Computed values

| Crystal | Space group | System | Theory | Remark | Result |
|---|---|---|---|---|---|
| Gd<sub>6</sub>AsO<sub>8</sub> | Cm | short dopant–dopant distance | HSE12s | doubtful: it includes the strain energy of another functional's geometry | pairwise interaction energy ΔE<sub>int</sub> (positive = repulsive) -8.178 eV |
| magnesium yttrium bismuth oxide (Mg<sub>2</sub>YBiO<sub>6</sub>) | R3 | neutral vacancy on the Y sublattice, 40-site supercell | DFT-r2SCAN | - | calculated widest DOS gap near the Fermi level E<sub>F</sub> 0.891 eV; calculated E<sub>gap</sub> (HOMO-LUMO) 0.788 eV |
| ordered GaP<sub>0.5</sub>As<sub>0.25</sub>Sb<sub>0.25</sub> | Pm | Si at the As position, 1-in-4 replacement | DFT-HSE06 | - | calculated widest DOS gap near the Fermi level E<sub>F</sub> 0.505 eV; calculated E<sub>gap</sub> (HOMO-LUMO) 0.000 eV |
| strontium magnesium chromium nitride (SrMg<sub>2</sub>CrN<sub>4</sub>) | Pmn2<sub>1</sub> | O at the N position (site 1 of 3), 1-in-16 replacement | DFT-PBEsol | - | calculated E<sub>gap</sub> (HOMO-LUMO) 0.000 eV |